Computed values

hybrid DFT (HSE06) gives cubic zirconium vanadate in Pa-3, cubic a magnetic moment of 0.00 μB per atom.